With SevenNet-l3i5 (machine-learned potential), we obtain for LiCaAlF6 (#162) a relative energy E_rel (reference: P-31c ordering) of 321.4 meV atom⁻¹.